SrCoIn4 (Pmma, No. 51) was studied in r2SCAN, where its log moment slope with log volume equals 5.83 and its hydrostatic bulk modulus equals 50.9 GPa.
Within r2SCAN, La2PtSn4 (Amm2) is found to have an elastic constant (C44) of 35.9 GPa, an elastic constant (C55) of 38.7 GPa and an elastic constant (C66) of 39.0 GPa.
C14H13Cl2NO4 (P-1) was studied in r2SCAN+rVV10, where its volume equals 10.2 Å³ per atom.
CsRbZn2Sb2 (P-3m1, No. 164) was studied in r2SCAN + spin-orbit coupling, where its valence spin splitting equals 0.00 meV, its valence spin splitting coefficient α equals 0.00 eV Å, its conduction spin splitting equals 0.00 meV and its conduction spin splitting coefficient α equals 0.00 eV Å.